DFT results

Formula	Method	Remark	Harmonic heat capacity (500 K) [J/(g K)]	Harmonic heat capacity (600 K) [J/(g K)]
glassy 43.9Ta2O5-56.1TiO2 (mol%)	r²SCAN+rVV10	a learned potential made the glass	0.435	0.452